Calculated properties

*CCC(CH3)CO + *O → *CCC(CH2)CO + *OH on Ru(10-15)
functional: rev-vdW-DF2
C-H bond length in the transition state (breaking bond): 1.45 angstrom
transition-state H–O distance for the bond being formed: 1.32 angstrom
imaginary frequency of the transition state (magnitude, rigid slab): 1573 cm-1
q_Bader(ads) at the TS: -2.04 e
ZPE correction to the forward barrier: -0.16 eV

*CHCHCHCHCH + *O → *CHCHCCHCH + *OH on Mo(110)
functional: rev-vdW-DF2
C-H bond length in the transition state (breaking bond): 1.50 angstrom
transition-state H–O distance for the bond being formed: 1.25 angstrom
imaginary frequency of the transition state (magnitude, rigid slab): 1425 cm-1
q_Bader(ads) at the TS: -2.64 e
ZPE correction to the forward barrier: -0.17 eV

the reaction CH2CO* → CHCO* + H* on Co(0001)
functional: rev-vdW-DF2
C-H bond length in the transition state (breaking bond): 1.39 angstrom
imaginary frequency of the transition state (magnitude, rigid slab): 570 cm-1
q_Bader(ads) at the TS: -0.87 e
ZPE correction to the forward barrier: -0.15 eV

the reaction CHOH* → COH* + H* on Si-terminated TaSi2(10-12)
functional: rev-vdW-DF2
remark: the surface itself rearranges
C-H bond length in the transition state (breaking bond): 1.74 angstrom
imaginary frequency of the transition state (magnitude, rigid slab): 900 cm-1
q_Bader(ads) at the TS: -1.32 e
ZPE correction to the forward barrier: -0.16 eV

the reaction (MeCp)* + O* → cyclo[C(CH2)CHCHCHCH]* + OH* on Ir(111)
functional: rev-vdW-DF2
remark: the barrier may be too low, as DFT didn't follow the whole path
C-H bond length in the transition state (breaking bond): 1.46 angstrom
transition-state H–O distance for the bond being formed: 1.13 angstrom
imaginary frequency of the transition state (magnitude, rigid slab): 728 cm-1
q_Bader(ads) at the TS: -0.68 e
ZPE correction to the forward barrier: -0.15 eV

the reaction CH2NCH* → CHNCH* + H* on Si-terminated tetragonal MoSi2(112)
functional: rev-vdW-DF2
remark: the surface itself rearranges; the barrier may be too low, as DFT didn't follow the whole path
C-H bond length in the transition state (breaking bond): 1.72 angstrom
imaginary frequency of the transition state (magnitude, rigid slab): 434 cm-1
q_Bader(ads) at the TS: -2.31 e
ZPE correction to the forward barrier: -0.18 eV

CH3CHC* → CH2CHC* + H* on Rh(211)
functional: rev-vdW-DF2
C-H bond length in the transition state (breaking bond): 1.43 angstrom
imaginary frequency of the transition state (magnitude, rigid slab): 730 cm-1
q_Bader(ads) at the TS: -0.34 e
ZPE correction to the forward barrier: -0.12 eV

CH3NCH2(ads) → CH2NCH2(ads) + H(ads) on NiSi(111) with mixed Ni/Si termination
functional: rev-vdW-DF2
C-H bond length in the transition state (breaking bond): 1.62 angstrom
imaginary frequency of the transition state (magnitude, rigid slab): 493 cm-1
q_Bader(ads) at the TS: -1.35 e
ZPE correction to the forward barrier: -0.14 eV

the reaction CH3CHCH2* → CH2CHCH2* + H* on Al-terminated θ-CuAl2(001)
functional: rev-vdW-DF2
C-H bond length in the transition state (breaking bond): 1.71 angstrom
imaginary frequency of the transition state (magnitude, rigid slab): 682 cm-1
q_Bader(ads) at the TS: -1.44 e
ZPE correction to the forward barrier: -0.18 eV

CH2OH(a) → CHOH(a) + H(a) on the Si-terminated (110) face of Mo5Si3
functional: rev-vdW-DF2
remark: the barrier may be too low, as DFT didn't follow the whole path
C-H bond length in the transition state (breaking bond): 1.96 angstrom
imaginary frequency of the transition state (magnitude, rigid slab): 517 cm-1
q_Bader(ads) at the TS: -0.61 e
ZPE correction to the forward barrier: -0.16 eV

the reaction CH2C* → CHC* + H* on Si-terminated C54-TiSi2(111)
functional: rev-vdW-DF2
C-H bond length in the transition state (breaking bond): 1.64 angstrom
imaginary frequency of the transition state (magnitude, rigid slab): 916 cm-1
q_Bader(ads) at the TS: -2.17 e
ZPE correction to the forward barrier: -0.17 eV

reaction Mo(N(CH3)2)2* → Mo(CH3NCH2)(N(CH3)2)* + H* on Mo/N-terminated β-Mo2N(001)
functional: rev-vdW-DF2
remark: the barrier may be too low, as DFT didn't follow the whole path
C-H bond length in the transition state (breaking bond): 1.52 angstrom
imaginary frequency of the transition state (magnitude, rigid slab): 995 cm-1
q_Bader(ads) at the TS: -0.44 e
ZPE correction to the forward barrier: -0.16 eV

surface reaction CH3NHCH* → CH3NHC* + H* on the Ni-terminated δ-Ni2Si(100) surface (axes b < a < c)
functional: rev-vdW-DF2
C-H bond length in the transition state (breaking bond): 1.65 angstrom
imaginary frequency of the transition state (magnitude, rigid slab): 617 cm-1
q_Bader(ads) at the TS: -0.15 e
ZPE correction to the forward barrier: -0.17 eV

Pt(CH3)2(CO)2* ⟶ Pt(CH2)(CH3)(CO)2* + H* at the Si-terminated (011) facet of PtSi (lattice constants b < a < c)
functional: rev-vdW-DF2
remark: the barrier may be too low, as DFT didn't follow the whole path; it probably has a faster way to split
C-H bond length in the transition state (breaking bond): 1.61 angstrom
imaginary frequency of the transition state (magnitude, rigid slab): 871 cm-1
q_Bader(ads) at the TS: -1.10 e
ZPE correction to the forward barrier: -0.09 eV

CH3C(CH2)CH3(ads) → CH3C(CH)CH3(ads) + H(ads) on CoAl(110) with mixed Al/Co termination
functional: rev-vdW-DF2
C-H bond length in the transition state (breaking bond): 1.71 angstrom
imaginary frequency of the transition state (magnitude, rigid slab): 695 cm-1
q_Bader(ads) at the TS: -0.76 e
ZPE correction to the forward barrier: -0.13 eV

CH2CHCHC_ad → CHCHCHC_ad + H_ad on Al-terminated γ-TiAl (110)
functional: rev-vdW-DF2
C-H bond length in the transition state (breaking bond): 1.60 angstrom
imaginary frequency of the transition state (magnitude, rigid slab): 748 cm-1
q_Bader(ads) at the TS: -3.18 e
ZPE correction to the forward barrier: -0.16 eV

the reaction CH3N(CH2)CCH2* → CH2CN(CH2)CH2* + H* on Si-terminated NiSi2(111)
functional: rev-vdW-DF2
remark: the barrier may be too low, as DFT didn't follow the whole path
C-H bond length in the transition state (breaking bond): 1.77 angstrom
imaginary frequency of the transition state (magnitude, rigid slab): 565 cm-1
q_Bader(ads) at the TS: -2.11 e
ZPE correction to the forward barrier: -0.13 eV